First-principles data

SnGe7Se8 [Pm] / rVV10 / calculated widest gap near the Fermi level: 0.781 eV / calculated gap between filled and empty levels: 0.781 eV
PtS [P42/mmc], Ca substituting for Pt, 1 in 16 / HISS / calculated widest gap near the Fermi level: 2.069 eV / calculated gap between filled and empty levels: 2.069 eV; vs measured: undoped PtS (P42/mmc): optical gap = 0.8 eV (300 K, direct)